Calculated properties

Calculations on gaseous OsO4 (name: osmium tetroxide) with PBE0-D3(BJ)//ωB97X-D3(BJ) (remark: not checked against measurements) yield a vertical electron affinity of 1.91 eV, an adiabatic electron affinity of 2.28 eV and a vertical electron detachment energy of the anion of 2.69 eV.

With B2GP-PLYP-D3(BJ)//ωB97X-D3(BJ), we obtain for gaseous Cu(O2CH)2 (name: bis(formato)copper) (remark: not checked against measurements; the double hybrid and the other functionals disagree) a vertical electron affinity of 2.05 eV, an adiabatic electron affinity EA_ad (anion undergoes rearrangement) of 3.54 eV and a vertical electron detachment energy of the rearranged anion of 4.91 eV.

Calculations on gaseous MnO2 (name: manganese dioxide) with B2GP-PLYP-D3(BJ)//ωB97X-D3(BJ) (remark: not checked against measurements; spin-contaminated) yield a vertical electron affinity of 2.31 eV and an adiabatic electron affinity of 2.42 eV.

With PBE0-D3(BJ)//ωB97X-D3(BJ), we obtain for gaseous AlClBr2 (name: dibromochloroaluminium) (remark: not checked against measurements) a vertical electron affinity of 0.33 eV, an adiabatic electron affinity of 1.57 eV and a vertical electron detachment energy of the anion of 2.73 eV.

Calculations on gaseous MoI (name: molybdenum monoiodide) with B2GP-PLYP-D3(BJ)//ωB97X-D3(BJ) (remark: not checked against measurements; probably a little low, as the bonds to iodine come out too short) yield a vertical electron affinity of 1.13 eV and a vertical electron detachment energy of the anion of 1.39 eV.

With ωB97M-V//ωB97X-D3(BJ), we obtain for gaseous Ta(NH2) (name: amidotantalum) (remark: not checked against measurements) a vertical electron affinity of 0.11 eV, an adiabatic electron affinity of 0.16 eV and a vertical electron detachment energy of the anion of 0.23 eV.

With r2SCAN-D4//ωB97X-D3(BJ), we obtain for gaseous GaH2I (name: dihydridoiodogallium) (remark: not checked against measurements; probably a little low, as the bonds to iodine come out too short) a vertical electron affinity of 0.54 eV and a vertical electron detachment energy of the anion of 1.94 eV.

Calculations on gaseous NiOF (name: fluorooxonickel) with PBE0-D3(BJ)//ωB97X-D3(BJ) (remark: not checked against measurements) yield a vertical electron affinity of 2.98 eV, an adiabatic electron affinity of 3.00 eV and a vertical electron detachment energy of the anion of 3.09 eV.

Calculations on gaseous MnI3 (name: manganese triiodide) with ωB97M-V//ωB97X-D3(BJ) (remark: not checked against measurements; spin-contaminated; probably a little low, as the bonds to iodine come out too short) yield a vertical electron affinity of 3.40 eV.

Calculations on gaseous WCl5(NCMe) (name: (acetonitrile)pentachlorotungsten) with ωB97M-V//ωB97X-D3(BJ) (remark: not checked against measurements) yield a vertical electron affinity of 2.89 eV, an adiabatic electron affinity of 3.21 eV and a vertical electron detachment energy of the anion of 3.45 eV.

With ωB97M-V//ωB97X-D3(BJ), we obtain for gaseous MnH(CO)4 (name: tetracarbonylhydridomanganese) (remark: not checked against measurements; far from the other functionals) a vertical electron affinity of 1.62 eV and an adiabatic electron affinity of 1.95 eV.

With CCSD(T)//ωB97X-D3(BJ), we obtain for gaseous BI (name: boron monoiodide) (remark: not checked against measurements) a vertical electron affinity of 0.32 eV, an adiabatic electron affinity of 0.55 eV and a vertical electron detachment energy of the anion of 0.76 eV.

Calculations on gaseous FeI2(CO)2 (name: dicarbonyldiiodoiron) with PBE0-D3(BJ)//ωB97X-D3(BJ) (remark: not checked against measurements; a ground state's spin is unsure; probably a little low, as the bonds to iodine come out too short) yield a vertical electron affinity of 2.35 eV.

Calculations on gaseous WI6 (name: tungsten hexaiodide) with B2GP-PLYP-D3(BJ)//ωB97X-D3(BJ) (remark: not checked against measurements; the neutral has a lower form; probably a little low, as the bonds to iodine come out too short) yield a vertical electron affinity of 3.57 eV.

With ωB97M-V//ωB97X-D3(BJ), we obtain for gaseous MnCl(CO)2 (name: dicarbonylchloromanganese) (remark: not checked against measurements; spin-contaminated) a vertical electron affinity of 1.17 eV.

Calculations on gaseous CoBr3 (name: cobalt tribromide) with PBE0-D3(BJ)//ωB97X-D3(BJ) (remark: not checked against measurements; not a one-electron transition, so may not be a spectrum's first strong band) yield a vertical electron affinity of 4.01 eV and a vertical electron detachment energy of the anion of 4.60 eV.

Calculations on gaseous SnOI (name: iodooxotin) with ωB97M-V//ωB97X-D3(BJ) (remark: not checked against measurements; probably a little low, as the bonds to iodine come out too short) yield a vertical electron affinity of 2.78 eV and a vertical electron detachment energy of the anion of 3.53 eV.

With B2GP-PLYP-D3(BJ)//ωB97X-D3(BJ), we obtain for gaseous TaF2Cl2 (name: dichlorodifluorotantalum) (remark: not checked against measurements; spin-contaminated) a vertical electron affinity of 0.90 eV.

With r2SCAN-D4//ωB97X-D3(BJ), we obtain for gaseous IrH (name: iridium monohydride) (remark: not checked against measurements; includes a large, rough spin-orbit shift) a vertical electron affinity of 1.29 eV, an adiabatic electron affinity of 1.30 eV and a vertical electron detachment energy of the anion of 1.30 eV.

Calculations on gaseous MoOClI (name: chloroiodooxomolybdenum) with B2GP-PLYP-D3(BJ)//ωB97X-D3(BJ) (remark: not checked against measurements; probably a little low, as the bonds to iodine come out too short) yield a vertical electron affinity of 2.03 eV and a vertical electron detachment energy of the anion of 2.17 eV.

With ωB97M-V//ωB97X-D3(BJ), we obtain for gaseous S2Cl2 (name: disulfur dichloride) (remark: not checked against measurements) a vertical electron affinity of 0.39 eV.

Calculations on gaseous CoI(CO)3 (name: tricarbonyliodocobalt) with B2GP-PLYP-D3(BJ)//ωB97X-D3(BJ) (remark: not checked against measurements; the double hybrid and the other functionals disagree; a ground state's spin is unsure; spin-contaminated; probably a little low, as the bonds to iodine come out too short) yield a vertical electron affinity of 0.56 eV.

With r2SCAN-D4//ωB97X-D3(BJ), we obtain for gaseous NiI(NH2) (name: amidoiodonickel) (remark: not checked against measurements; probably a little low, as the bonds to iodine come out too short) a vertical electron affinity of 1.97 eV and a vertical electron detachment energy of the anion of 2.01 eV.

With B2GP-PLYP-D3(BJ)//ωB97X-D3(BJ), we obtain for gaseous MoI4 (name: molybdenum tetraiodide) (remark: not checked against measurements; probably a little low, as the bonds to iodine come out too short) a vertical electron affinity of 2.15 eV and a vertical electron detachment energy of the anion of 3.02 eV.